First-principles data

Y2Si7O2 in R-3m was studied in r²SCAN, from the elastic constants, where its polycrystalline longitudinal sound velocity equals 7.49 km/s, its v$_{t}$ (polycrystal) equals 4.40 km/s and its elastic Debye temperature equals 547 K.
PON in I4$_{1}$/a was studied in r²SCAN, from the elastic constants, where its polycrystalline longitudinal sound velocity equals 4.99 km/s, its v$_{t}$ (polycrystal) equals 3.78 km/s and its elastic Debye temperature equals 455 K.
Sn$_{21}$Au$_{21}$Pt$_{4}$Sc$_{25}$Sb$_{4}$ in R3m was studied in r²SCAN+rVV10, from the elastic constants, where its polycrystalline longitudinal sound velocity equals 4.43 km/s, its v$_{t}$ (polycrystal) equals 2.42 km/s and its elastic Debye temperature equals 285 K.
Within r²SCAN, from the elastic constants, Mg$_{7}$Ge$_{2}$Bi$_{2}$ in P-4m2 is found to have a polycrystalline longitudinal sound velocity of 4.39 km/s, a v$_{t}$ (polycrystal) of 2.60 km/s and an elastic Debye temperature of 290 K.